| compound | space group | case | functional | calculated lowest direct bandgap [eV] |
|---|---|---|---|---|
| Al8P5Sb3 | Pm | - | B1WC | 1.191 |
| trigonal CsScCdI6 | P312, no. 149 | - | r²SCAN | 2.491 |
| Rb2SeCl4IBr | I4mm | +1.2% biaxial strain in the (110) plane | HSE06 | 2.849 |
| rhombohedral Ge5Si3 | R3m, no. 160 | - | HISS | 1.676 |